Simulation summary

| crystal | space group | method | remark | result |
|---|---|---|---|---|
| orthorhombic NaNiSbO$_{4}$ | Imma, no. 74 | DFT (r2SCAN) | - | density 5.17 g/cm³; energy above competing phases 54 meV/atom; cohesive energy 4.36 eV/atom |
| film of cubic PtSn$_{2}$(110) on orthorhombic LaScO$_{3}$(001), coincidence cell 2 | - | r2SCAN+rVV10 | this method failed a lab check: work of separation | work of separation 0.807 J/m² |
| tetragonal Ba$_{3}$TiS$_{5}$(001)/monoclinic Ga$_{2}$O$_{3}$(100) | - | r2SCAN+rVV10 with HSE06 band edges | - | valence offset (film less substrate) 3.38 eV; conduction offset (film less substrate) 1.42 eV |
| tetragonal Ba$_{2}$PbO$_{4}$(110)/tetragonal SnO$_{2}$(101) | - | r2SCAN+rVV10 with HSE06 band edges | - | valence offset (film less substrate) 0.320 eV; conduction offset (film less substrate) -0.123 eV |